DFT results

trigonal NaLi₂Cu₃Cl₆ (P31m)
functional: DFT-LDA
remark: doubtful: it includes the strain energy of another functional's geometry
energy of mixing ΔE_mix (reference states: LiCuCl₂ and NaCuCl₂, both in space group P3m1): -22.11 meV atom⁻¹